First-principles data

At the HISS+SOC level, Ca<sub>4</sub>BiTe<sub>2</sub>Br (space group #139) (remark: doubtful) shows a CBM effective mass of 0.35 mₑ.
According to HSEsol, KClF<sub>2</sub> (space group #166) has a CBM effective mass of 1.07 mₑ.
At the HSE06+D3(BJ) level, Se<sub>5</sub>S<sub>3</sub> (space group #1) shows a CBM effective mass of 0.32 mₑ.
According to rVV10, CdSn<sub>3</sub>At<sub>8</sub> (space group #6) has a CBM effective mass of 0.21 mₑ.
At the DFT (r2SCAN) level, Sc<sub>2</sub>HfO<sub>5</sub> (space group #63) shows a CBM effective mass of 3.48 mₑ.
At the MS2 level, Pb<sub>2</sub>SiGeO<sub>6</sub> (space group #225) shows a CBM effective mass of 0.23 mₑ.
At the DFT (r2SCAN) level, CsIF (space group #139) shows a CBM effective mass of 1.09 mₑ.
At the DFT (r2SCAN) level, BaSr3Ni2H8 (space group Amm2) (remark: doubtful: the gap is so narrow that the bands may be inverted) shows a CBM effective mass of 0.27 mₑ.
According to DFT (r2SCAN), RbK3Na2Li2Te4 (space group Fmm2) has a CBM effective mass of 0.26 mₑ.
According to r²SCAN+rVV10, In2SeS (space group Imm2) has a CBM effective mass of 0.15 mₑ.
According to hybrid DFT (HSE06), Ga<sub>4</sub>SiGeSe<sub>2</sub> (space group #82) has a CBM effective mass of 0.08 mₑ.
According to hybrid DFT (HSE06), LuO<sub>2</sub> (space group #12) has a CBM effective mass of 1.17 mₑ.
At the HLE17 level, YPSe<sub>4</sub> (space group #2) shows a CBM effective mass of 0.87 mₑ.
At the DFT (PBEsol) level, Ca<sub>2</sub>MoO<sub>5</sub> (space group #5) shows a CBM effective mass of 3.07 mₑ.
At the r²SCAN+D3(BJ) level, SrYCuS<sub>3</sub> (space group #11) (remark: doubtful) shows a CBM effective mass of 0.54 mₑ.
At the DFT (r2SCAN) level, PbZrCaSrO6 (space group R3) shows a CBM effective mass of 0.58 mₑ.
According to r²SCAN+rVV10, Ba2HfS2Se2 (space group I4/mmm) has a CBM effective mass of 0.27 mₑ.
At the HLE16 level, Ca3MgF8 (space group Pm-3m) shows a CBM effective mass of 1.30 mₑ.
According to DFT (PBEsol), K<sub>4</sub>Li<sub>2</sub>AsSb (space group #38) has a CBM effective mass of 0.15 mₑ.
At the r²SCAN+rVV10 level, stishovite (SiO<sub>2</sub>) (space group #136) shows a CBM effective mass of 0.44 mₑ. Measurements on SiO2 (amorphous) find an electron mass of 0.5 m_e (film, tunnelling effective mass, thermally grown thin oxide, Fowler-Nordheim tunnelling).
According to r²SCAN+rVV10, Ba<sub>4</sub>Sr<sub>4</sub>Cu<sub>3</sub>AgSb<sub>4</sub> (space group #215) (remark: doubtful: the gap is so narrow that the bands may be inverted) has a CBM effective mass of 0.17 mₑ.
At the r²SCAN+D3(BJ)-ATM+SOC level, Hf2ZrSnS8 (space group C2/m) shows a CBM effective mass of 0.57 mₑ.
According to SCAN, a sheet of InSbSe3 (space group Cmc21) (1 layer) has a CBM effective mass of 0.28 mₑ.
According to hybrid DFT (HSE06), SrPb<sub>2</sub>O<sub>2</sub>Cl<sub>2</sub> (space group #12) has a CBM effective mass of 0.55 mₑ.